DFT results

compound & space group & system & method & remark & ΔE$_f$ [eV] \\
\hline
W$_3$NbS$_6$Se$_2$ & Imm2 & neutral vacant sulfur site ($\mathrm{Va_{S}}$) (next to 1 Nb and 2 W), 24-atom supercell, elemental reference states & HSE06+D3(BJ) & doubtful: it includes the strain energy of another functional's geometry & 4.06 \\
InMgCa & P31m & neutral calcium-on-magnesium antisite ($\mathrm{Ca_{Mg}}$), 27-atom supercell, elemental reference states & DFT (LDA) & doubtful: it includes the strain energy of another functional's geometry & -0.11 \\
MgCu2O4 & Imma & neutral Mg-on-Cu antisite (6-fold site), 28-atom cell, from the pure elements & SevenNet-l3i5 (machine-learned potential) & - & -3.30 \\
Pd$_8$MgCa$_3$ & P1 & neutral vacant calcium site ($\mathrm{Va_{Ca}}$) (next to 3 Ca, 1 Mg and 12 Pd), 36-atom supercell, elemental reference states & DFT (r2SCAN) & - & 2.09 \\
In$_3$Y & C2/m & neutral indium-on-yttrium antisite ($\mathrm{In_{Y}}$) (site 2 of 2), 36-atom supercell, In-rich conditions & DFT-PBEsol & - & 0.51 \\
Pd9CuIn2 & P4/mmm & neutral In vacancy, 24-atom cell, from the pure elements & DFT-PBEsol & - & 3.45 \\
Sc$_2$S$_3$ & R-3 & neutral scandium interstitial ($\mathrm{Sc_{i}}$), 30-atom supercell, S-rich conditions & hybrid DFT (HSE06) & doubtful: it includes the strain energy of another functional's geometry & 3.98 \\
CrLa$_3$BeS$_7$ & P6$_3$ & neutral oxygen interstitial defect ($\mathrm{O_{i}}$), 24-atom supercell, elemental reference states & TM & not the ground state; doubtful: it includes the strain energy of another functional's geometry & -1.31 \\
CdZn4S5 & Cm & neutral Cd interstitial, 30-atom cell, from the pure elements & DFT (LDA) & doubtful: it includes the strain energy of another functional's geometry & 3.01 \\
Ca6Mg2N & Fm-3m & neutral Ca interstitial, 36-atom cell, from the pure elements & DFT (LDA) & doubtful: it includes the strain energy of another functional's geometry & 2.07 \\
CuNi3Sn2Sb & Cm & neutral Ni-on-Sn antisite (6-fold site), 35-atom cell, from the pure elements & DFT-PBEsol & - & 1.77 \\
Rb$_2$GeClBr$_3$ & Immm & neutral vacant chlorine site ($\mathrm{Va_{Cl}}$), 35-atom supercell, elemental reference states & SevenNet-l3i5 (machine-learned potential) & - & 1.88 \\
In$_5$IrZr & P4/mmm & neutral vacant zirconium site ($\mathrm{Va_{Zr}}$), 28-atom supercell, elemental reference states & DFT (LDA) & doubtful: it includes the strain energy of another functional's geometry & 0.76 \\
AgPdSc$_2$ & Fm-3m & neutral vacant silver site ($\mathrm{Va_{Ag}}$), 32-atom supercell, elemental reference states & r2SCAN+SOC & - & 0.99 \\
InBa$_3$Sb$_2$O$_9$ & P-3m1 & neutral vacant barium site ($\mathrm{Va_{Ba}}$) (site 1 of 2), 45-atom supercell, elemental reference states & DFT-PBEsol & - & 5.14 \\
AgAuMgBa & R3m & neutral magnesium-on-gold antisite ($\mathrm{Mg_{Au}}$), 32-atom supercell, elemental reference states & DFT (r2SCAN) & - & 1.59 \\
La$_5$GeSi$_2$ & Fmmm & neutral vacant lanthanum site ($\mathrm{Va_{La}}$) (14-fold site), 32-atom supercell, elemental reference states & BEEF-vdW & doubtful: it includes the strain energy of another functional's geometry & 0.88 \\
Ga3AlAs2Sb2 & P1 & neutral Ga vacancy (site 1 of 3), 32-atom cell, from the pure elements & hybrid DFT (HSE06) & doubtful: it includes the strain energy of another functional's geometry & 3.53 \\
In5AlP5As & Cm & neutral O interstitial, 36-atom cell, from the pure elements & DFT (r2SCAN) & - & -2.41 \\
Al6As5Sb & Pmm2 & neutral Al vacancy (site 2 of 4), 48-atom cell, from the pure elements & DFT (LDA) & doubtful: it includes the strain energy of another functional's geometry & 4.33 \\
Cd5Hg3Se6Te2 & P1 & neutral Se vacancy (site 3 of 6), 32-atom cell, from the pure elements & SevenNet-0 (machine-learned potential) & - & 2.63 \\
AgCu7 & P2/m & neutral Cu vacancy (site 1 of 5), 32-atom cell, Cu-rich & hybrid DFT (HSE06) & doubtful: it includes the strain energy of another functional's geometry & 1.06 \\
WTa$_2$ZrC$_4$ & I-4m2 & neutral vacant tungsten site ($\mathrm{Va_{W}}$), 32-atom supercell, elemental reference states & hybrid DFT (HSE06) & doubtful: it includes the strain energy of another functional's geometry & 2.72 \\
LaK$_2$RbBr$_6$ & R3 & neutral potassium interstitial ($\mathrm{K_{i}}$), 40-atom supercell, elemental reference states & PET-OMat-S (machine-learned potential) & - & -1.07 \\
AuPd$_3$P$_8$ & R-3 & neutral vacant palladium site ($\mathrm{Va_{Pd}}$), 24-atom supercell, elemental reference states & DFT-PBEsol & - & 4.07 \\
In$_2$PdIrMg$_4$ & P-6m2 & neutral vacant iridium site ($\mathrm{Va_{Ir}}$), 32-atom supercell, elemental reference states & DFT-PBEsol & - & 1.55 \\
ZnMg$_2$O$_3$ & Ama2 & neutral vacant zinc site ($\mathrm{Va_{Zn}}$), 24-atom supercell, elemental reference states & MACE-MPA-0 (machine-learned potential) & - & 4.43 \\
Ta4Al5 & I4/mmm & neutral Ta vacancy, 27-atom cell, Ta-rich & DFT-PBEsol & - & 2.16 \\
Cu$_5$AuPt$_6$ & Immm & neutral vacant copper site ($\mathrm{Va_{Cu}}$) (site 2 of 3), 36-atom supercell, elemental reference states & DFT-PBEsol & - & 1.60 \\
ZrHf$_2$Se$_2$Te$_4$ & P3m1 & neutral selenium-on-zirconium antisite ($\mathrm{Se_{Zr}}$), 36-atom supercell, elemental reference states & rVV10 & - & 3.68 \\
Rb$_{2}$KAu$_{3}$Bi$_{2}$ & R-3m, rhombohedral & neutral antisite Rb on the K sublattice, 32-atom cell, μ$_{i}$ = μ$_{i}$(pure element) & r2SCAN+D4+SOC & doubtful: it includes the strain energy of another functional's geometry & -0.16 \\
AlLa$_5$Se$_8$ & I-4 & neutral vacant lanthanum site ($\mathrm{Va_{La}}$) (site 2 of 2), 28-atom supercell, elemental reference states & hybrid DFT (HSE06) & doubtful: it includes the strain energy of another functional's geometry & 3.50 \\